Computed values

formula  space group  case  functional  remark  result
V<sub>3</sub>Ir  Fm-3m  (110) facet, t<sub>film</sub> = 6.3 Å  r²SCAN  -  density of states N(E) averaged over approximately E<sub>F</sub> ± 0.2 eV 1.154 states/eV per atom
Ru<sub>2</sub>RhPt  P4mm  (110) facet, t<sub>film</sub> = 5.7 Å  GGA-PBEsol  -  density of states N(E) averaged over approximately E<sub>F</sub> ± 0.2 eV 1.401 states/eV per atom
PtAl<sub>4</sub>Ge  -  (101)-oriented slab, ca. 14 Å thick, in the ordered crystal's own setting, outermost Al sites occupied by Ga  GGA-PBEsol  -  density of states N(E) averaged over approximately E<sub>F</sub> ± 0.2 eV 0.273 states/eV per atom
Co<sub>2</sub>PdSi<sub>2</sub>  P4/mbm  (100) facet, t<sub>film</sub> = 13.2 Å  HSE  doubtful: the cells may be in different spin or electronic states, so their differences needn't come from the stated change  density of states N(E) averaged over approximately E<sub>F</sub> ± 0.2 eV 0.421 states/eV per atom
eta-AuSn<sub>4</sub>  Ccce  (001) facet, t<sub>film</sub> = 13.0 Å  GGA-PBEsol  doubtful  density of states N(E) averaged over approximately E<sub>F</sub> ± 0.2 eV 0.474 states/eV per atom
ZrTiAs  I4/mmm  -  HISS  -  density of states N(E) averaged over approximately E<sub>F</sub> ± 0.2 eV 0.395 states/eV per atom
ScPdNiGa  F-43m  (110) surface, 4.3 Å film  HSE  -  density of states N(E) averaged over approximately E<sub>F</sub> ± 0.2 eV 0.429 states/eV per atom
AgCu<sub>5</sub>  Amm2  (010) facet, t<sub>film</sub> = 6.6 Å  HISS  -  density of states N(E) averaged over approximately E<sub>F</sub> ± 0.2 eV 0.199 states/eV per atom
La<sub>3</sub>RhIn<sub>3</sub>Sn<sub>2</sub>  P-62m  (10-10) facet, t<sub>film</sub> = 19.9 Å  r²SCAN+SOC  -  density of states N(E) averaged over approximately E<sub>F</sub> ± 0.2 eV 0.453 states/eV per atom
L12 NbRh<sub>3</sub>  -  (111) facet, t<sub>film</sub> = 4.4 Å  mBEEF  -  density of states N(E) averaged over approximately E<sub>F</sub> ± 0.2 eV 1.092 states/eV per atom
Zr4CN  I41md  (110) surface, 10.8 Å film  v2-sregTM  -  density of states N(E) averaged over approximately E<sub>F</sub> ± 0.2 eV 0.713 states/eV per atom
V2WFe  Fm-3m  (110) surface, 8.3 Å film  HSE12  doubtful  density of states N(E) averaged over approximately E<sub>F</sub> ± 0.2 eV 0.413 states/eV per atom
Ti3B4  Immm  -  LDA  -  density of states N(E) averaged over approximately E<sub>F</sub> ± 0.2 eV 0.363 states/eV per atom
La<sub>6</sub>Al<sub>7</sub>  R-3m  (10-11) facet, t<sub>film</sub> = 14.9 Å  HSE  -  density of states N(E) averaged over approximately E<sub>F</sub> ± 0.2 eV 0.663 states/eV per atom
TiPd2  -  (001) film, about 9 Å thick, with Au for the outermost Pd  GGA-PBEsol  -  density of states N(E) averaged over approximately E<sub>F</sub> ± 0.2 eV 0.966 states/eV per atom
FePt<sub>5</sub>  P-62m  -  GGA-PBEsol  -  density of states N(E) averaged over approximately E<sub>F</sub> ± 0.2 eV 1.011 states/eV per atom; spin polarization near the Fermi level 1.70 %; Hill-averaged shear modulus G<sub>H</sub> 77.91 GPa; E<sub>VRH</sub> 212.8 GPa; C11 387.4 GPa; C12 204.2 GPa